Computed values

Ti₄Sb₇Se₁₇ [P-1, No. 2] | r2SCAN+D4 | net magnetic moment μ: 0.00 μ_B/atom
PtGe₃O₈ [C2/m, No. 12] | DFT-PBEsol | volumetric mass density: 7.65 g/cm³ | formation energy with respect to competing phases: 7 meV/atom
ScMgHfNb₂Al₅ [R-3m, No. 166] | DFT-PBEsol | G: 79 GPa | Young's modulus: 192 GPa
Na₂Mo₃F₂₀ [P-3, No. 147] | r2SCAN+U+rVV10 | calculated E_g^dir: 2.62 eV | calculated SOC-corrected band gap: 2.53 eV
In₅Ga₂AlAs₈ [P-4, No. 81] | DFT-HSE06 | volume: 26.2 Å³ per atom
Gd₁₀Lu₃Sc₃O₂₄ [P-1, No. 2] | DFT-r2SCAN | K_0: 150 GPa
Ga₁₅Al₁₆Si₂As₃₁ [R3m, No. 160] | HSEsol | net magnetic moment μ: 0.00 μ_B/atom
Lu2Mg3O6 [Cmc21] | DFT-HSE06 | calculated E_g^dir: 5.77 eV